Computed values

| crystal | space group | case | theory | result | observed |
|---|---|---|---|---|---|
| CuTi | No. 187 | - | PBE | density of states N(E) averaged over approximately EF ± 0.2 eV 1.191 states/eV per atom; average band velocity magnitude at EF 2.733 10⁵ m/s | - |
| Si5GeN8 | No. 6 | +1.5% uniaxial strain along [100] | PBEsol | strain energy 1.786 meV/atom; uniaxial stress (tension positive) 3.995 GPa | - |
| zinc-blende aluminum phosphide | - | - | CHGNet 0.3.0 (machine-learned potential) | mean atomic volume 20.9 Å³/atom | - |
| lead(II) chloride (PbCl2) | No. 225 | - | GW (G₀W₀@PBE) | calculated minimum direct band gap 5.470 eV | PbCl2 (orthorhombic, Pnma): band gap 4.88 eV (298 K) |